| Formula | Symmetry | Method | Remark | Result |
|---|---|---|---|---|
| La2Pd4GaSn3 | P-4m2 | r²SCAN | - | DOS(E_F) 0.57 per eV per atom |
| Y₂InS | R3m, no. 160 | r²SCAN+rVV10 | - | Y 4d orbital occupancy per atom 2.1; occupied Y 4d band center relative to the Fermi level -2.55 eV; In 5s orbital occupancy per atom 1.3; occupied In 5s band center relative to the Fermi level -5.06 eV; In 5p orbital occupancy per atom 2.2; occupied In 5p band center relative to the Fermi level -1.48 eV |
| SrPtGeSi | Cmcm | r²SCAN | - | E_f -0.86 eV/atom |
| Mg₃IrZn₂ | P2/m, no. 10 | r²SCAN | metallic, and in good metals electrons carry most of the heat | ratio of bulk modulus to shear modulus 1.90; longitudinal wave speed c_L 4.56 km/s; transverse sound velocity 2.53 km/s; average sound velocity 2.82 km/s; θ_D 333 K; amorphous limit of the lattice thermal conductivity 0.84 W/(m·K) |
| Y₈Ge₅S | I4̄, no. 82 | r²SCAN | - | volumetric mass density 5.43 g/cm^3 |
| CsAm₂Cl₈ | C2/m, no. 12 | r²SCAN+rVV10 | - | mean atoms-in-molecules (AIM) charge on Cs 0.88 e; mean atoms-in-molecules (AIM) charge on Am 2.11 e; mean atoms-in-molecules (AIM) charge on Cl -0.64 e |
| Ce₃HfO₇ | Cmcm, no. 63 | r²SCAN+U | - | mean atomic volume 14.6 Å^3/atom |
| Cu3RuF8 | P21 | r²SCAN+U | - | spontaneous magnetization 0.23 T; spin polarisation P(E_F) -100 % |